Simulation summary

| crystal | symmetry | functional | result |
|---|---|---|---|
| LiGaSe<sub>2</sub> | P3m1 | LDA | ΔE<sub>f</sub> -0.78 eV per atom |
| BaLa<sub>3</sub>Zn<sub>2</sub> | P4mm | r²SCAN | C<sub>44</sub> 16.47 GPa; VRH Poisson's ratio 0.237; polycrystalline longitudinal sound velocity 3.003 km/s; S-wave velocity of the polycrystalline material 1.764 km/s; Debye characteristic temperature from elastic data 180.8 K |